Calculated properties

5-atom Au cluster on hydroxylated monoclinic HfO2(-111), with 2.3 terminal OH and 2.3 bridging OH per nm², lowest form found, unreacted with the surface
functional: rev-vdW-DF2
remark: the same calculation in r2SCAN+rVV10 missed its lab check
binding energy per atom relative to isolated adatoms (positive = bound): 1.27 eV
binding energy of one atom to the rest of the adsorbed cluster, relative to an isolated adatom (positive if bound): 0.86 eV
energy per atom relative to the bulk metal: 1.13 eV
cluster binding energy per atom with respect to atoms in vacuum (> 0 if bound): 2.24 eV
energy cost of dividing into two surface-bound clusters with 3 and 2 atoms: 0.80 eV